DFT results

Zn₃SSeTe (Imm2, orthorhombic) by Stillinger-Weber (force field) -> lowest zone-center optical phonon frequency (negative if imaginary) 88.57 cm⁻¹
GaAlNP (R3m, rhombohedral), (0001) in-plane biaxial strain of -1% by r2SCAN meta-GGA -> lowest zone-center optical phonon frequency (negative if imaginary) 113.6 cm⁻¹